According to r²SCAN+rVV10, AgLaRu2Ge2 in P4mm has a mean atomic volume of 19.3 Å^3/atom.
According to HSE06 hybrid DFT, ordered YP0.25Sb0.75 in Cmmm (remark: doubtful: it includes the strain energy of another functional's geometry) has a formation enthalpy of -1.47 eV atom⁻¹.
At the DD-r²SCANH level, CdSiBr6 in R-3 shows a calculated E_gap of 2.87 eV.
According to HSE06 hybrid DFT, YZrLi2 in Fm-3m has a minimum optical phonon frequency ω_min at the Γ point (imaginary modes negative) of 154.7 cm^-1.
At the r2SCAN meta-GGA level, FrPtClF5 in Cm shows a bulk elastic modulus of 11 GPa.
At the DFT (PBEsol) level, MgAl in Cmmm (using the MgZn cell parameters) shows a DOS within ~0.4 eV of EF of 0.364 states/eV per atom, a Drude ħω_p (rms average over x, y and z) of 8.657 eV and a direction-averaged ρλ of 7.952 10⁻¹⁶ Ω m².
According to HSE06 hybrid DFT, Mg3Cu2Pb in P4/mmm has a formation enthalpy of -0.07 eV atom⁻¹.
At the DFT (PBEsol) level, GaP2 in Pa-3 shows a mean atomic volume of 17.4 Å^3/atom.
At the r2SCAN meta-GGA level, Sc2RuZn2 in I4/mmm shows a formation enthalpy of -0.48 eV atom⁻¹.
According to DFT-LDA, ordered In0.5Ga0.5B2N3 in Cm has a calculated lowest direct band-gap energy E_dir of 0.613 eV.
According to rev-vdW-DF2, Li2In in I4/mmm has a mean atomic volume of 18.2 Å^3/atom.
According to optPBE-vdW, GaBP2 in P-4m2 (-0.5% uniaxial strain along [001]) has a ΔE vs. the undeformed cell of 0.235 meV/atom and an applied uniaxial stress (σ > 0 for tension) of -0.901 GPa.